* bare W(110), reaction Mo(cht)(CO)3 → Mo(cht)(CO)2* + CO* (Mo(cht)(CO)3 = tricarbonyl(cycloheptatriene)molybdenum) at a full inhibitor layer of acetylacetone (enol) (bound by Hacac → C5H7O2* + ½ H2; 2.7 per nm²), 1.48 nm² cell, gas at 10 Pa: transition-state theory on optB88-vdW//r²SCAN+rVV10 (remark: not checked against measurements; from a constrained structure, not a true saddle; other bonds change too; the top may be a constrained point on the way into the layer; with estimated vibrations) Arrhenius activation energy of the reaction from the adsorbed state (250 °C) 1.98 eV, log10 of the rate constant of the reaction from the adsorbed state in s⁻¹ (250 °C) -9.7, log10 of the reverse rate constant in s⁻¹ (250 °C) -6.7, log10 of the reaction probability per collision (250 °C) -21.5
* gas-phase reaction BH2Ph → BH2 + Ph: a collision-limit estimate on ωB97M-V//PBE0-D3(BJ) (remark: not checked against measurements) log10 of an upper bound on the high-pressure rate constant in s⁻¹ (200 °C) -37.6, log10 of an upper bound on the high-pressure rate constant in s⁻¹ (300 °C) -27.8, log10 of an upper bound on the high-pressure rate constant in s⁻¹ (400 °C) -20.8
* diamond cubic silicon [Fd3̄m], point defect Hᵢ, charge +1, atom: Si with 1 H at 1.59 Å and 3 Si at 2.34 Å, 1.6 Å from the defect: r²SCAN ΔSCF (remark: such values missed their lab check; one k-point can split like atoms by about 0.3 eV; the frozen core may make Si's shifts 10 to 20% too large; less sure, as charge may have moved towards the hole) final-state (screening) part of the Si 2p shift (relative to the perfect crystal) -0.04 eV
* Kr + Rh system (two neutral atoms in free space), lowest electronic state found, relative to the separate atoms: scalar-relativistic Hartree-Fock (remark: not checked against measurements) interaction energy (1.3 Å apart) 52.39 eV, interaction energy (1.4 Å apart) 35.19 eV, interaction energy (1.5 Å apart) 23.96 eV, interaction energy (1.6 Å apart) 16.41 eV, interaction energy (1.8 Å apart) 7.774 eV, interaction energy (2 Å apart) 4.052 eV
* amorphous indium gallium zinc oxide with an atomic ratio of In:Ga:Zn = 4:2:3, O atom (bonded to 1 In, 1 Ga and 1 Zn; 2.62 Å from the defect) at an O vacancy (charge +2; the missing O was bonded to 3 In; nearest metals In at 2.3 Å, In at 2.4 Å, In at 2.7 Å, Ga at 3.0 Å and Zn at 3.1 Å): HSE06 on r²SCAN geometries (remark: such values missed their lab check; a learned potential made the glass; includes a lasting rearrangement of the glass) quadrupole coupling C_Q of ¹⁷O 5.95 MHz
* bare Al(110), recoil ejection of Al from the surface, kick along the outward normal to the Al atom, which has 7 Al-Al bonds to the surface and is outermost, 0.90 nm² cell at 0 K: r²SCAN molecular dynamics (remark: this method missed its lab check on differences between elements' cohesive energies; from the kinematics of one elastic head-on hit from behind, so not a sputtering threshold) minimum He ion energy to give the threshold recoil 8.82 eV, minimum Ne ion energy to give the threshold recoil 4.05 eV, minimum Ar ion energy to give the threshold recoil 4.12 eV, minimum Kr ion energy to give the threshold recoil 5.38 eV, minimum Xe ion energy to give the threshold recoil 7.01 eV, minimum electron energy to give the threshold recoil 46.7 keV
* adsorbed NH₃ on a fluorinated wz-ZnO (101̄0) surface carrying 11.9 F atoms per nm², coverage 0.75 per nm², intact: r²SCAN+rVV10 (remark: the surface is metastable, as it has a lower form; a bond of the surface opens) shortest bond from adsorbate N to surface Zn 2.01 Å, shortest hydrogen bond (N-H···F, from the adsorbate's H to the acceptor) 2.10 Å, largest change in N-H bond length on adsorption 0.009 Å
* BaSnO₃ perovskite, (001) film at 0% biaxial strain, space group Pm-3m, pseudocubic axes a ≤ b: r²SCAN+rVV10 (remark: not checked against measurements) lattice constant a 4.121 Å, lattice constant b 4.121 Å, lattice constant c 4.121 Å, volume per formula unit 69.98 Å³, mean bond angle at the anions that join octahedra 180.0 degrees
* monoclinic ZrO2 [P21/c], vacancy of O next to interstitial H, charge 0, at a 3-fold site of O, C1 symmetry: PBEsol at r²SCAN's lattice (remark: the H fills the vacancy) mean distance from H to 3 Zr neighbours (for the defect's H) 2.148 Å
* amorphous Al2O3 with 7.2 OH per nm², O atom (bonded to S, and to Al of the surface) of intact adsorbed MeSO3H, coverage 0.90 per nm²: HSE06 ΔSCF on r²SCAN+rVV10 geometries (remark: not checked against measurements; one small patch, and a learned potential made the glass; the surface is metastable, as it has a lower form; at best metastable, as a reacted form is lower) core-level O 1s binding-energy shift (relative to O bonded to S in gaseous MeSO3H) -0.24 eV
* clean RuAl(110), C atom (bonded to H and 2 C, and to 2 Ru of the surface; one of 2 alike) of intact adsorbed MgCp2, coverage 1.00 per nm²: r²SCAN ΔSCF on r²SCAN+rVV10 geometries (remark: its lab check passed, but had no case like this; partly dissociated, with a bond stretched by over 18%; at best metastable, as a reacted form is lower) core-level C 1s binding energy (from the Fermi level, calibrated to one measured line) 284.62 eV
* amorphous InGaZnO4, In atom (bonded to 5 O; 3.54 Å from the defect) at an O vacancy holding one H (charge -1; as H on metal; the missing O was bonded to 1 In, 1 Ga and 1 Zn; nearest metals Ga at 1.4 Å, In at 1.7 Å, Zn at 2.2 Å, Zn at 3.3 Å and In at 3.5 Å): HSE06 on r²SCAN geometries (remark: such values missed their lab check, which had only other elements; a learned potential made the glass; metals trap two of the electrons, and in HSE06 such forms are almost never as stable as charge +1) quadrupole coupling C_Q of ¹¹⁵In -198 MHz